First-principles data

| formula | space group | system | theory | remark | net spin on the atom (in its Voronoi cell) [electrons] | net p spin on the atom (in its PAW sphere) [electrons] | net d spin on the atom (in its PAW sphere) [electrons] |
|---|---|---|---|---|---|---|---|
| HfZrO4 | Pc | Ga on Hf's site next to a vacancy of O, polar orthorhombic phase, Hf and Zr in alternate (001) planes, charge 0, spin 1/2, on the O site with 2 Hf and 1 Zr at a mean 2.11 Å, about C1 symmetry, nucleus: Hf with 6 O at 2.00 to 2.23 Å, 3.97 Å from the atom with the most spin | HSE | this charge is never the stable one | 0.052 | 0.001 | 0.016 |